Calculated properties

When monoclinic NdKGeS<sub>4</sub> (#4) is calculated with r2SCAN+rVV10, the energy of formation is -1.48 eV per atom.

We ran DFT-r2SCAN on cubic Au<sub>7</sub>Ag (#225) and found that its density is 17.65 g/cm³, its energy above competing phases is 1 meV/atom, its cohesive energy is 3.38 eV/atom and its states at Fermi level is 0.26 per eV per atom.

When rhombohedral GaCdSbTe (#160) is calculated with DFT-r2SCAN, the net moment is 0.00 μB per atom.

When w-aluminium nitride is calculated with Boltzmann equation in r2SCAN, the share of the lattice thermal conductivity that is tunnelling between modes at 300 K by the Boltzmann equation in r2SCAN is 0.00 %, the ratio of the best direction's lattice thermal conductivity to the worst's at 300 K by the Boltzmann equation in r2SCAN is 1.11, the lattice thermal conductivity in its worst direction at 300 K by the Boltzmann equation in r2SCAN is 308.55 W/(m K), the mean width of the phonons, as a share of their frequency, at 300 K by the Boltzmann equation in r2SCAN is 0.20 % and the mean lattice thermal conductivity in r2SCAN at 300 K is 330.65 W/(m K). In experiments on AlN (P63mc), the thermal conductivity is 180 W/(m K) (substrate ceramic).

When zinc-blende AlP (F-43m) is calculated with Boltzmann equation in r2SCAN+rVV10, the share of the lattice thermal conductivity that is tunnelling between modes at 300 K by the Boltzmann equation in r2SCAN is 0.45 %, the ratio of the best direction's lattice thermal conductivity to the worst's at 300 K by the Boltzmann equation in r2SCAN is 1.00, the lattice thermal conductivity in its worst direction at 300 K by the Boltzmann equation in r2SCAN is 105.68 W/(m K), the mean width of the phonons, as a share of their frequency, at 300 K by the Boltzmann equation in r2SCAN is 0.30 % and the mean lattice thermal conductivity at 300 K by the Boltzmann equation in r2SCAN is 105.68 W/(m K). As measured, AlP (F-43m) has a thermal conductivity of 0.9 W/(cm K) (300 K).

We ran r2SCAN+rVV10 on trigonal HfLi<sub>2</sub>P<sub>2</sub> (#164) and found that its volume is 16.6 Å³ per atom.

When monoclinic Zr<sub>5</sub>N<sub>6</sub> (#12) is calculated with DFT-r2SCAN, the bulk modulus is 219 GPa.

We ran DFT-r2SCAN on BaCa(CO3)2 (P21/m) and found that its density is 3.70 g/cm³, its energy above competing phases is -3 meV/atom and its cohesive energy is 6.06 eV/atom. In the lab, BaCa(CO3)2 (P21/m) shows a density of 3.71 g/cm³ (barytocalcite).

We ran DFT-r2SCAN on tetragonal AlCd<sub>2</sub>AgSe<sub>4</sub> (#121) (temperature: 300, carriers: holes, doping: 19) and found that its mobility of holes at 300 K by AMSET along the second-best axis is 9 cm²/(V s), its share of polar phonons in the pure crystal's scattering of holes at 300 K is 94 %, its rate at which polar phonons scatter holes in the pure crystal at 300 K is 133.6 per ps, its mobility with 10¹⁹ holes per cm³ at 300 K by AMSET is 12 cm²/(V s), its conductivity with 10¹⁹ holes per cm³ at 300 K by AMSET is 19 S/cm and its peak power factor with holes at 300 K by AMSET along the best axis is 22.8 μW/(cm K²).

When Co4NiCd5 (P4/mmm) is calculated with DFT-r2SCAN (remark: the magnetic order is undecided), the net moment is 0.00 μB per atom.

When triclinic GaZn<sub>3</sub>AgS<sub>5</sub> (#1) is calculated with r2SCAN+rVV10, the density is 4.41 g/cm³, the energy above competing phases is 13 meV/atom and the cohesive energy is 3.48 eV/atom.

We ran DFT-r2SCAN on orthorhombic nickel digermanide (NiGe<sub>2</sub>) (#64) and found that its net moment is 0.00 μB per atom.

When Rb2TcCl6 (Fm-3m) is calculated with time-dependent r2SCAN, the main peak of electron energy loss by TDDFT is 23.4 eV.

When monoclinic GaCoLa<sub>2</sub>O<sub>6</sub> (#12) is calculated with r2SCAN+rVV10, the net moment is 0.00 μB per atom.

When monoclinic Al<sub>2</sub>GaN<sub>3</sub> (#8) is calculated with DFT-r2SCAN, the lattice thermal conductivity along a at 300 K by the Boltzmann equation in r2SCAN is 110.31 W/(m K), the lattice thermal conductivity along b at 300 K by the Boltzmann equation in r2SCAN is 156.10 W/(m K), the lattice thermal conductivity along c at 300 K by the Boltzmann equation in r2SCAN is 116.50 W/(m K), the free path beyond which half of the heat is carried at 300 K by the Boltzmann equation in r2SCAN is 623.6 nm, the mean lattice thermal conductivity with one isotope of each element at 300 K by the Boltzmann equation in r2SCAN is 134.65 W/(m K) and the share of the heat-carrying phonons' scattering that is by four-phonon collisions at 300 K by the Boltzmann equation in r2SCAN is 2.0 %.

We ran DFT-r2SCAN on the orthorhombic ordered Mg<sub>1.5</sub>Zn<sub>0.5</sub>Au(010) surface (#65) and found that its surface energy is 0.88 J/m².